First-principles data

Cs6TeSO8F2 (F-43m), -1.5% biaxial strain in the (111) plane; PBEsol; mean electron effective mass 0.89 m_e
GeH3Cl (Cmc21), -1% biaxial strain in the (001) plane; rVV10; mean electron effective mass 0.50 m_e
N-Nb₂O₅, biaxially strained by -2.4% in the (001) plane; PBEsol (remark: doubtful: the cell isn't fully relaxed); mean electron effective mass 0.72 m_e; vs expt.: unstrained Nb2O5 (phase not stated): electron mass = 3 m_e (density-of-states)
InB₆Sb₇ (#146); revTPSS; mean electron effective mass 0.30 m_e
fcc Ar; r²SCAN+D3(BJ); mean electron effective mass 0.57 m_e; vs expt.: electron mass = 0.45 m_e (solid, from Wannier series of CH3I impurity, impurity exciton spectra)
HfLiNaTeO₆ (#146); r2SCAN; mean electron effective mass 0.63 m_e
Pb₃Mg₃Se₅Te (#156); HLE16; mean electron effective mass 1.02 m_e
CuScBaSe₃ (#63); PBEsol; mean electron effective mass 0.68 m_e